Computed values

monoclinic SrBi2O4 (strontium bismuth oxide) (space group #12), scheme: MBD-FI, parts: layers / HSE06 without dispersion (on r2SCAN+rVV10's structures) / exfoliation energy in HSE06 without a dispersion term: 0.8 meV/Å²
AlAsSe3 (space group Cmc21), scheme: MBD-FI, parts: layers / HSE06 without dispersion (on r2SCAN+rVV10's structures) / exfoliation energy in HSE06 without a dispersion term: -1.1 meV/Å²
monoclinic CrTiTe4 (chromium titanium telluride) (space group #12), scheme: MBD-FI, parts: layers / HSE06 without dispersion (on r2SCAN+rVV10's structures) / exfoliation energy in HSE06 without a dispersion term: -0.5 meV/Å²
rhombohedral Sn3Te4 (tin telluride) (space group #166), scheme: MBD-FI, parts: layers / HSE06 without dispersion (on r2SCAN+rVV10's structures) / exfoliation energy in HSE06 without a dispersion term: 4.2 meV/Å²
monoclinic CrNbSe5 (chromium niobium selenide) (space group #11), scheme: MBD-FI, parts: layers / HSE06 without dispersion (on r2SCAN+rVV10's structures) / exfoliation energy in HSE06 without a dispersion term: 1.3 meV/Å²
AgBiO2 (space group P21/m), scheme: MBD-FI, parts: layers / HSE06 without dispersion (on r2SCAN+D4's structures) / exfoliation energy in HSE06 without a dispersion term: 6.9 meV/Å²
In3Te4 (space group R-3m), scheme: MBD-FI, parts: layers / HSE06 without dispersion (on r2SCAN+rVV10's structures) / exfoliation energy in HSE06 without a dispersion term: 0.8 meV/Å²
rhombohedral AlAsO3 (space group #148), scheme: MBD-FI, parts: layers / the tool for HSE06 with many-body dispersion / exfoliation energy in HSE06 without a dispersion term: -3.2 meV/Å²
tetragonal Nb3Te2 (niobium telluride) (space group #139), scheme: MBD-FI, parts: layers / HSE06 without dispersion (on r2SCAN+D4's structures) / exfoliation energy in HSE06 without a dispersion term: 3.8 meV/Å²
monoclinic GeRhTe4 (space group #12), scheme: MBD-FI, parts: layers / HSE06 without dispersion (on r2SCAN+rVV10's structures) / exfoliation energy in HSE06 without a dispersion term: 8.4 meV/Å²
orthorhombic PdS2, scheme: MBD-FI, parts: layers / HSE06 without dispersion (on r2SCAN+rVV10's structures) / exfoliation energy in HSE06 without a dispersion term: -2.3 meV/Å²
Bi2Sn2Te5 (space group P-3m1), scheme: MBD-FI, parts: layers / HSE06 without dispersion (on r2SCAN+rVV10's structures) / exfoliation energy in HSE06 without a dispersion term: -0.1 meV/Å²
monoclinic Nb3Se2Te4 (space group #12), scheme: MBD-FI, parts: layers / HSE06 without dispersion (on r2SCAN+rVV10's structures) / exfoliation energy in HSE06 without a dispersion term: 3.5 meV/Å²
triclinic Na2Mg(SO3)2·2H2O (space group #2), scheme: MBD-FI, parts: layers / HSE06 without dispersion (on r2SCAN+rVV10's structures) / exfoliation energy in HSE06 without a dispersion term: 18.8 meV/Å²
1T-Te2Zr (space group #164), scheme: MBD-FI, parts: layers / HSE06 without dispersion (on r2SCAN+rVV10's structures) / exfoliation energy in HSE06 without a dispersion term: 1.9 meV/Å²
rhombohedral NbTe2 (niobium telluride) (space group #160), scheme: MBD-FI, parts: layers / HSE06 without dispersion (on r2SCAN+rVV10's structures) / exfoliation energy in HSE06 without a dispersion term: -0.1 meV/Å²